monoclinic HfO2 (#14), O monovacancy complexed with Hf-site Ba (V_O–Ba_Hf), O site, CN = 3 (Hf), d_avg = 2.08 Å, M = 0 μB (q = -2), 1 μB (q = -3) by DD-r2SCAN (remark: a lower electronic state was found; such values missed their lab check) => vertical optical transition energy for electron ionization at q = -3 1.36 eV
initial complex of CuI with SiCl4 on the gas-phase ligand-exchange pathway to CuCl + SiCl3I, spin-zero state by PW6B95-D3(BJ)//ωB97X-D3(BJ) (remark: not checked against measurements) => enthalpy minus the summed enthalpies of the isolated reactants, all at 298 K -64.3 kJ/mol
diamond cubic Si (Fd-3m), Al on Si's site next to interstitial O, net spin 0 μB at charge +1 and 1 μB at charge 0 by HISS (remark: one charge is never the lowest (negative U); one vibration describes it poorly; such barriers missed their lab check, and real ones can be far lower) => height of the crossing point above the initial-state minimum in the configuration coordinate diagram, hole capture at q = 0 0.24 eV
InGaZnO4 with an amorphous structure, Ga atom (bonded to 4 O; 3.89 Å from the defect) at an O vacancy holding one H (charge -1; as H on metal; the missing O was bonded to 3 In and 1 Zn; nearest metals In at 2.1 Å, In at 2.1 Å, In at 2.4 Å, Zn at 2.4 Å and Zn at 3.0 Å) by r2SCAN (remark: not checked against measurements; a learned potential made the glass; it may ionize in a larger cell; metals trap two of the electrons, and in HSE06 such forms are almost never as stable as charge +1; without the cell's charged background, about 0.2 eV higher per unit of positive charge; with the core hole its sign may differ) => ΔE_B(Ga 1s, initial state) with respect to the pristine-film Ga average -0.03 eV, initial-state Ga 1s core-level shift (CLS) from the same atom's binding energy in the pristine structure -0.12 eV
GaSb (#216), germanium on the antimony sublattice at the Ga-core 30° Shockley partial dislocation, Burgers vector 1/6⟨112⟩, line along ⟨110⟩, glide plane (111), core structure: glide set, with its core atoms paired along the line, one defect per 17.3 Å of line by HSE06 on r2SCAN geometries (remark: not checked against measurements; an electronic state is unsure) => equilibrium charge state q at the dislocation core for E_F = E_VBM + E_g/2 -1 e, most stable charge state in the bulk with the Fermi level at mid-gap -1 e
reaction Ru(EtCp)(dmpd)(g) + 9 CH3OH(g) → Ru(s) + 9 CO(g) + 14 CH4(g), dmpd: 2,4-dimethylpentadienyl by ωB97M-V with measured sublimation enthalpies (remark: this method missed its lab check) => reaction enthalpy at 298 K -3.83 eV
amorphous-phase Sc2O3, one triplet O2 molecule, at one cell's bottleneck, in a ring of 4 Sc and 4 O atoms, centred 1.84 Å from the nearest atom of the undisturbed glass, closest contact O to O 2.08 Å by r2SCAN on r2SCAN+rVV10 geometries (remark: not checked against measurements; a learned potential made the glass; bonds of the glass change; the search can miss sites where the gas takes an electron or reacts; for the intact gas, which may also react with the glass; the gas is partly an ion, which semilocal DFT favours; some of the gas's spin passes to the glass; a lower path may be missing) => overall permeation barrier along the optimal minimum-energy path (MEP) through the glass, referenced to the isolated gas species 4.49 eV, E_a for diffusion (highest transition state on the easiest route through the glass vs. the most stable site) 2.78 eV
an O dangling bond (backed by three Hf) near the interface of amorphous HfO2 on monolayer MoS2, 1.4 Å into the amorphous HfO2 from interface 2, total charge 0, reaction: O-H → bare O + H on a nearby anion by HISS + transition-state theory with a kT/h prefactor (remark: one path at one site in one model; not checked against measurements) => log10 of the ZPE-corrected forward rate constant in s⁻¹ at 125 °C 10.0, log10 of the ZPE-corrected forward rate constant in s⁻¹ at 400 °C 11.4, log10 of the ZPE-corrected reverse rate constant in s⁻¹ at 125 °C 8.7, log10 of the ZPE-corrected reverse rate constant in s⁻¹ at 400 °C 10.7
amorphous In-Ga oxide (In:Ga = 1:1), O atom (bonded to 2 In and 1 Ga; 3.88 Å from the defect) at an O vacancy holding two H (charge +2; as one H on metal and a hydroxyl; the missing O was bonded to 2 In and 2 Ga; nearest metals Ga at 2.0 Å, In at 2.3 Å, Ga at 2.3 Å, In at 3.0 Å and In at 3.3 Å) by LAK on r2SCAN geometries (remark: such values missed their lab check; a learned potential made the glass) => ¹⁷O NMR quadrupolar coupling parameter C_Q 4.38 MHz
CH3CH(CH2)CH3 loss from adsorbed Al(CH3CH(CH2)CH3)(Cp) to give Al(Cp)* + CH3CH(CH2)CH3* on Al-terminated Ni2Al3(10-11) by harmonic transition-state theory on rev-vdW-DF2 (remark: this method missed its lab check on barriers) => log10(k_1/s⁻¹), forward step, T = 200 °C 7.7, log10(k_1/s⁻¹), forward step, T = 300 °C 8.7, log10(k_1/s⁻¹), forward step, T = 400 °C 9.4, log10 of the reverse rate coefficient in s⁻¹ per surface site at 300 °C, for unit coverages of the reacting species 4.0
Ta5N6 (P63/mcm), interstitial Zn by PBEsol on r2SCAN geometries (remark: not checked against measurements) => dissolution energy of Zn, referenced to bulk Zn 2.39 eV
Mn solute at the Σ13 (431)/[-111] symmetrical tilt grain boundary of bcc Mo, solute concentration at the boundary of 1 atom/1.01 nm² by RPBE (remark: only its sign in r2SCAN was checked against measurements) => Rice-Wang ΔW_sep per solute, most favorable free-surface site on either side of the fracture (< 0 embrittling) -0.15 eV
bare (10-10)-oriented AlN surface, ordered monolayer of the amine C10H6F17N (R-NH2 → RNH2*, R = 1H,1H,2H,2H-perfluorodecyl), 1-molecule cell, 3.24 molecules/nm² by r2SCAN+rVV10 on rev-vdW-DF2 geometries (remark: not checked against measurements; protons moved, so the layer isn't quite the equation's product) => average reaction energy per adsorbate (uncoated surface and gas as reference, negative = favourable) -3.55 eV
amorphous InGaO_x (In/Ga = 2/1), O atom (bonded to 1 In and 2 Ga at 1.84 to 2.17 Å), undefected host, quenched structure no. 7 by HSE06 on r2SCAN geometries (remark: such values missed their lab check; a learned potential made the glass) => ¹⁷O NMR quadrupolar coupling parameter C_Q 4.70 MHz
amorphous GaZnO_x (Ga/Zn = 5/1), O atom (bonded to 3 Ga at 1.85 to 1.90 Å) (the lower in coupling of 2 such), undefected host, quenched structure no. 3 by r2SCAN (remark: such values missed their lab check; a learned potential made the glass) => ¹⁷O NMR quadrupolar coupling parameter C_Q 5.04 MHz, asymmetry parameter of the nuclear quadrupole interaction 0.51
ordered Hf0.5Zr0.5O2 (#7), H interstitial complexed with Hf-site Sr (H_i–Sr_Hf), polar orthorhombic phase, Hf and Zr in alternate (001) planes, charge -1, atom: O with 1 Zr at 1.99 Å, 1 Hf at 2.02 Å and 1 Sr at 2.26 Å, 2.3 Å from the defect by HSE06 ΔSCF on r2SCAN geometries (remark: such values missed their lab check) => O 1s core-level shift relative to the same site in the perfect crystal -0.66 eV, ΔE_B(O 1s) relative to the perfect-crystal O site average -0.90 eV
rhombohedral AlLaO3 (#167), Ru interstitial (Ru_i) by HSE06 => nearest-neighbour Ru–O distance, charge state +4 1.88 Å, nearest-neighbour Ru–O distance, charge state +3 1.90 Å, nearest-neighbour Ru–O distance, charge state +2 1.91 Å, nearest-neighbour Ru–O distance, charge state +1 2.02 Å, nearest-neighbour Ru–O distance, charge state 0 2.08 Å
fluorinated wurtzite ZnO(10-10) with 11.9 F per nm², surface Zn atom (bonded to 2 F and O, and to F of the adsorbate; 1.1 Å below the adsorbate-free surface's top heavy atom) beside reacted WF6 (split into F5W (on O and Zn) and F (on Zn)), adsorbate coverage of 0.75 per nm² by PBEsol ΔSCF on r2SCAN+rVV10 geometries (remark: its lab check passed, but had no case like this; the surface is metastable, as it has a lower form; other products may be lower) => Zn 2p3/2 binding energy shift relative to the substrate peak 0.36 eV
Si2Cl6* → SiCl2SiCl3* + Cl* on Co/Si-terminated CoSi(100) with 2.6 Me-amd per nm², 1.56 nm² cell, Me-amd: N,N'-dimethylacetamidinate by r2SCAN+rVV10//rev-vdW-DF2 (remark: the same calculation in rev-vdW-DF2 missed its lab check on clean surfaces' barriers; the saddle has no imaginary mode on a rigid slab; the slab's lower magnetic state isn't used) => activation energy from the adsorbed reactant 0.17 eV, apparent activation barrier, referenced to the gas-phase reactant -1.31 eV
α-cristobalite SiO2(101) with 4.9 single silanols per nm², band of the O-H stretch of hydrogen-bonded OH bonded to Si (the lower in wavenumber of 2 such; one mode per cell) at the reacting site after the step O-SiMe3* + SiH(NMe2)3 → O-SiH(NMe2)2* + SiMe3(NMe2) (earlier: SiMe3(NMe2) binds at O-H and loses NMe2 as HNMe2), 1.6 nm² cell by PBEsol (remark: not checked against measurements; the product may have lower forms; rough, from few k-points) => IR band intensity per simulation cell (sum over both field directions parallel to the surface) 1900 km/mol
substrate-free GeO2 film (tetragonal rutile, P42/mnm) with (110) orientation and 8 layers of cations, bare surfaces by r2SCAN+rVV10 (remark: not checked against measurements) => layer-averaged cation Bader charge (cation layer 1 from the surface, mean of top and bottom) 2.51 e, layer-averaged cation Bader charge (cation layer 2 from the surface, mean of top and bottom) 2.59 e, layer-averaged cation Bader charge (cation layer 3 from the surface, mean of top and bottom) 2.59 e, layer-averaged cation Bader charge (cation layer 4 from the surface, mean of top and bottom) 2.59 e
homogeneous gas-phase silylation step MoF5 + SiH2Cl2 → Mo(SiHCl2)F4 + HF by ωB97X-D3(BJ) => entropy of reaction at 298 K and 1 bar -15.4 J/(mol K), ΔZPVE from reactants to products -1.1 kJ/mol
AlH(CH3) adsorbate on the RhAl(110) slab with mixed Al–Rh termination and a pre-existing adlayer of 3.0 CH2CHCH2 units per nm², lateral cell area: 1.01 nm² by optB88-vdW//rev-vdW-DF2 (remark: the same calculation in rev-vdW-DF2 missed its lab check on clean surfaces; a bond is so stretched that an adsorbate may be little more than its pieces) => E_ads − E_ads(clean surface), positive if weaker 0.26 eV
Pd2Si (#189), Fe2P structure, under uniaxial tensile stress along [0001] by r2SCAN (remark: past the first instability in r2SCAN) => true axial stress σ_t under 12.5% tensile strain 10.5 GPa, true axial stress σ_t under 15% tensile strain 12.7 GPa, true axial stress σ_t under 17.5% tensile strain 14.9 GPa, true axial stress σ_t under 20% tensile strain 16.9 GPa, true axial stress σ_t under 22.5% tensile strain 18.7 GPa, true axial stress σ_t under 25% tensile strain 20.1 GPa